First-principles data

ferroelectric orthorhombic hafnium dioxide, silicon atom occupying a hafnium lattice site complexed with a magnesium atom occupying a hafnium lattice site, charge -3, spin 1/2, about C1 symmetry, nucleus: Hf with 7 O at 2.08 to 2.21 Å, 3.3 Å from the atom with the most spin | HSE06 hybrid DFT (remark: the electron may be partly the host's own; the isotropic part lacks core polarization) | principal ¹⁷⁷Hf hyperfine value (smallest in size) 7.47 MHz | principal ¹⁷⁷Hf hyperfine value (middle in size) 7.48 MHz | principal ¹⁷⁷Hf hyperfine value (largest in size) 9.36 MHz